Simulation summary

Compound  Symmetry  System  Method  E_surf [J m-2]
Cs2RuO4  Pnma  (111) surface  r²SCAN+rVV10  0.35
tetragonal YCu9Sn2 (2 1 1) surface  P4/mbm, no. 127  -  r2SCAN  1.43
triclinic Na4Ge2Te5 (2 0 1) surface  P-1, no. 2  -  r²SCAN+rVV10  0.34
Pd4Te  Fdd2  (110) surface  r2SCAN  0.99